Calculated properties

formula & space group & method & result \\
\hline
YZr4N4 & C2/m & r2SCAN & magnetization M 0.0 μB/atom \\
Ac2Al3Si & Pmm2 & r2SCAN & formation energy from the elements -0.6 eV/atom \\
NbNi$_2$Ir & Cmcm & r2SCAN & average volume per atom 13 Å³ per atom \\
Hg$_{24}$Cd$_7$RuSe$_{32}$ & P1 & r2SCAN+rVV10 & crystallographic density D$_x$ 7.47 g/cm3; energy relative to competing phases 66 meV atom⁻¹; cohesive energy per atom 2.18 eV/atom; electronic density of states at the Fermi level N(E$_F$) 0.06 per eV per atom \\